DFT results

With r²SCAN with the gap of HSE06, with independent particles, we obtain for double perovskite NbScCa2O6 a highest principal long-wave refractive index of 2.06 and an energy of the single oscillator that stands for its dispersion of 8.7 eV.

Calculations on Tm3CrO6 in R-3 with DFT (r2SCAN) (remark: 4f moments left out; the magnetic order is undecided) yield a largest atomic moment of 2.48 μB, a magnetisation of 0.27 T and a lead of parallel spins over the best other order of 0.0 meV per magnetic atom.

With r²SCAN+rVV10, we obtain for Ge3TeSe2 in P3m1, No. 156 a largest acousto-optic figure of merit for longitudinal sound of 11444.5 10⁻¹⁵ s³/kg, a largest Brillouin figure n⁷p²/ρv of 448874 10⁻⁹ m² s/kg, a change of the mean refractive index with pressure of 361.74 10⁻³ per GPa and a largest stress-optic coefficient of 681.28 per TPa.

With RPBE, we obtain for Nb3SiC in Cmcm, No. 63 (compare: mixture) a band gap in RPBE of 0.00 eV.

Calculations on ZnCu2SiTe2S2 in P1, No. 1 with r²SCAN+rVV10 yield an energy of formation of -0.40 eV per atom.

With DFT (r2SCAN), we obtain for SnAu3P7 in P2_1/m, No. 11 a net moment of 0.00 μB per atom.

Calculations on a HfSe2S(10-3) slab in P2_1/m, No. 11 with r²SCAN+rVV10 (remark: perhaps lowered by a distortion) yield a surface energy of 0.28 J/m².

Calculations on Y3SbSe2 in P-3m1, No. 164 with DFT (r2SCAN) yield a volume of 25.8 Å³ per atom.

With r²SCAN+rVV10 with the gap of HSE06, with independent particles, we obtain for NaPrTe2 in Fd-3m a film's extinction coefficient k at 193 nm of 2.01 and a film's refractive index n at 193 nm of 1.69.

Calculations on NbSbO4 in Pbcn, No. 60 with r²SCAN+rVV10 yield a density of 5.61 g/cm³, an energy above competing phases of 133 meV/atom and a cohesive energy of 5.71 eV/atom. Experiment gives NbSbO4 (stibiocolumbite, Pna21) a density of 5.68 g/cm³.

Calculations on Au7Ag2 in P-31m, No. 162 with Eliashberg theory (on r²SCAN's linear response, with PBEsol's spin-orbit correction) yield a Sommerfeld coefficient γ in r2SCAN, with any correction for spin-orbit coupling of 6.97 mJ/(mol K²), a superconducting temperature by anisotropic Eliashberg theory in r2SCAN, with any correction for spin-orbit coupling of 0.0 K, an electron-phonon coupling λ in r2SCAN, with any correction for spin-orbit coupling of 0.22, a superconducting temperature by isotropic Eliashberg theory in r2SCAN, with any correction for spin-orbit coupling of 0.0 K, a product of λ and the phonons' mean square energy of 22.7 meV² and a logarithmic mean energy of the phonons that couple in r2SCAN, with any correction for spin-orbit coupling of 8.6 meV.

Calculations on NaMnGe2O6 in C2/c with DFT (r2SCAN) yield a net moment of 0.40 μB per atom.

With hybrid DFT (HSE06), we obtain for CaSnGeO5 in C2/c a calculated band gap of 4.52 eV.

With Boltzmann equation in r²SCAN, we obtain for BaRb2O2 in P2_1/c, No. 14 a mean width of the phonons, as a share of their frequency, in r2SCAN at 300 K of 10.0 %.

Calculations on BaCu2(AsO4)2 in P21/c with DFT (r2SCAN) yield a net moment of 0.00 μB per atom.

With DFT (r2SCAN), we obtain for Y4N3S in R-3m a bulk modulus of 142 GPa.